First-principles data

Calculations on a Pt_Ti center (12-fold site) in Ti5Te4 (No. 87) (substituted fraction x = 1/15) with DFT-HSE06 yield an electronic density of states near the Fermi level (within about 0.4 eV) of 0.562 states/eV per atom.

Calculations on a neutral Al_i center in BaMg7Al5 (No. 8) (periodic cell with 26 atoms) with MS0 yield an electronic density of states near the Fermi level (within about 0.4 eV) of 0.378 states/eV per atom.

With r2SCAN+rVV10, we obtain for La3CePt16In4 (No. 215) an electronic density of states near the Fermi level (within about 0.4 eV) of 0.697 states/eV per atom and a mixing energy relative to CePt4In and LaPt4In in the F-43m structure of 1.875 meV per atom.

Calculations on a neutral V_La center (next to 3 As, 1 S and 2 Te) in ordered La2AsTe0.5S0.5 (No. 74) (periodic cell with 32 atoms) with DFT-HSE06 yield an electronic density of states near the Fermi level (within about 0.4 eV) of 0.260 states/eV per atom.

With r2SCAN+rVV10, we obtain for P substituting for Te in CrPd5Te (P4/mmm) (1 in 4) (remark: not the ground state) an electronic density of states near the Fermi level (within about 0.4 eV) of 0.712 states/eV per atom, a DOS spin polarization near EF of 62.20 %, a total magnetic moment per cell of 15.56 Bohr magnetons and a largest local magnetic moment (spin contribution) of 3.668 Bohr magnetons.

With r2SCAN+D3(BJ)-ATM, we obtain for a neutral Ge_Ti center (11-fold site) in Ti5Ge2Sb (No. 140) (periodic cell with 32 atoms) an electronic density of states near the Fermi level (within about 0.4 eV) of 0.848 states/eV per atom.

Calculations on a neutral V_Mn center in Nb2CrMn (No. 225) (periodic cell with 32 atoms) with SOGGA11 yield an electronic density of states near the Fermi level (within about 0.4 eV) of 0.901 states/eV per atom.

With DFT-HSE06, we obtain for a neutral V_In center in Mg4Ag3In (No. 123) (periodic cell with 64 atoms) an electronic density of states near the Fermi level (within about 0.4 eV) of 0.230 states/eV per atom.

Calculations on an I_Se center in TiSe (No. 187) (substituted fraction x = 1/18) with r2SCAN+D3(BJ)-ATM yield an electronic density of states near the Fermi level (within about 0.4 eV) of 0.391 states/eV per atom.

With r2SCAN+SOC, we obtain for a Zr_Hf center in Mg3Hf2 (No. 166) (substituted fraction x = 1/14) an electronic density of states near the Fermi level (within about 0.4 eV) of 0.593 states/eV per atom.

With DFT-HSE06, we obtain for a neutral Pd_Pt center in RhPtPdSn (No. 47) (periodic cell with 32 atoms) an electronic density of states near the Fermi level (within about 0.4 eV) of 0.612 states/eV per atom.

With DFT-HSE06, we obtain for an As_P center (3-fold site) in Sr3Ag2Zn2P4 (No. 164) (substituted fraction x = 1/12) an electronic density of states near the Fermi level (within about 0.4 eV) of 0.023 states/eV per atom.